With GGA-PBEsol, we obtain for O at the N position in Sr3IrN3 in P6_3/m, #176 (site fraction 1/12) a substitution energy of -2.70 eV. With r²SCAN, we obtain for Se at the I position in RbSr2O6I in R-3, #148 (site fraction 1/4) (remark: doubtful) a substitution energy of 1.11 eV. Calculations on As at the O position (site 1 of 4) in TaVO5 in Pnma, #62 (site fraction 1/20) with r²SCAN+D3(BJ) yield a substitution energy of 6.79 eV. Calculations on Cr substituting for Cu in TiCu2Al in Fm-3m (1 in 16) with HSE yield a substitution energy of 1.15 eV. Calculations on Sb at the Ag position (site 1 of 2) in Ag3PSe4 in Pmn2_1, #31 (site fraction 1/12) with LDA (remark: doubtful: it includes the strain energy of another functional's geometry) yield a substitution energy of 0.43 eV. Calculations on Ga at the Ti position in CaTi2O4 in Cmcm, #63 (site fraction 1/12) with r²SCAN yield a substitution energy of 3.20 eV. With r²SCAN, we obtain for Co at the Ru position in MoRu2Ni in P4/mmm, #123 (site fraction 1/16) a substitution energy of 0.10 eV. With r²SCAN+D3(BJ), we obtain for B at the Si position in zinc silicate-V in Imma, #74 (site fraction 1/4) a substitution energy of 4.17 eV. Calculations on Ni substituting for Pt (6-fold site) in Pt3Se4 in I41/amd (1 in 12) with PET-OMat-S (machine-learned potential) yield a substitution energy of 0.07 eV. Calculations on Sb at the Ti position in CdI2-type titanium ditelluride (site fraction 1/9) with r²SCAN+D3(BJ) yield a substitution energy of 2.78 eV. With GAM, we obtain for Ti at the Sn position in Hf2SnGeO8 in Cmm2, #35 (site fraction 1/4) a substitution energy of -3.20 eV. Calculations on Cr at the In position in delafossite silver indium oxide (site fraction 1/7) with HSE (remark: doubtful: it includes the strain energy of another functional's geometry) yield a substitution energy of -1.60 eV.